compound  space group  case  functional  result
KAuSe2  P4/mbm  -  r2SCAN+rVV10  shear modulus of elasticity 14 GPa; tensile modulus 36 GPa
Zr₃Hf₄GeO₁₆  P-4m2, tetragonal  -  HSE06  volume per atom 11 Å3/atom
HfGa₂Te₅  Cmcm, orthorhombic  no spin  r2SCAN+rVV10  D_calc 5.82 g/cm³; cohesive energy of the solid 3.71 eV per atom; DOS at E_F 0.104 per eV per atom
LuCoB₂O₆  R-3, rhombohedral  -  r2SCAN+U  volume per atom 9 Å3/atom
Cs5Ni2Fe3O10  I-42d  -  r2SCAN+U  magnetization M 0.0 Bohr magnetons per atom
Mg₃GePo₄  Pm-3m, cubic  -  r²SCAN  energy release (−ΔE) on reactive uptake of N₂ 1.38 eV per molecule; first-step N₂ uptake by mass 2.9 %
monoclinic calcium carbide-II  -  -  r2SCAN+rVV10  magnetization M 0.0 Bohr magnetons per atom
Ni₆Zn₂Li₈O₁₅  I4/mmm, tetragonal  (112)-oriented surface  r²SCAN  surface energy 1.5 J/m²